DFT (r2SCAN) gives monoclinic Cs2 S8 Sn2 Zn3 in C2 a bulk modulus K of 41 GPa. DFT (r2SCAN) predicts that Mo2Os2Ir5Pt in C2/m has a bulk modulus K of 364 GPa. r²SCAN+rVV10 gives monoclinic Bi2 Si1 Sr8 Te3 in C2 a bulk modulus K of 33 GPa. DFT (r2SCAN) gives Pd2InGa in P4/mmm a bulk modulus K of 138 GPa. DFT (r2SCAN) gives orthorhombic As1 Ga1 Ge1 Ru3 in Amm2 a bulk modulus K of 229 GPa. DFT (r2SCAN) gives orthorhombic B4 C2 La1 Th1 in Pbam a bulk modulus K of 173 GPa. DFT (r2SCAN) predicts that Mg3Pd in P63/mmc has a bulk modulus K of 63 GPa. DFT (r2SCAN) gives Y4Hf5N10 in P2/m a bulk modulus K of 194 GPa. DFT (PBEsol) predicts that hexagonal La1 Ni1 Zn1 in P-62m has a bulk modulus K of 80 GPa. DFT (r2SCAN) predicts that monoclinic As2 Ba1 O8 Zn2 in C2/c has a bulk modulus K of 52 GPa. DFT (r2SCAN) predicts that cubic Co3 Fe4 Ir1 in Im-3m has a bulk modulus K of 203 GPa. DFT (r2SCAN) predicts that monoclinic Cu2 Ge1 Hg1 S3 Te1 in Cm has a bulk modulus K of 67 GPa.